diffusion of titanium in bulk ruthenium was studied in DFT (r2SCAN) (remark: this method missed its lab check), where its migration barrier of the pair of substitutional Ti and a vacancy on Ru sites equals 2.29 eV.